Computed values

Compound  Space group  Theory  Nickel electric field gradient (V_zz) [×10²¹ V/m²]  EFG asymmetry parameter η at the Ni site  Magnitude of e²qQ/h at the Ni site [MHz]  Highest pure quadrupole resonance frequency of nickel [MHz]  Germanium electric field gradient (V_zz) [×10²¹ V/m²]  EFG asymmetry parameter η at the Ge site
NiGeF6  P-31c, trigonal  r²SCAN+U  0.126  0.00  0.495  0.247  -0.57  0.00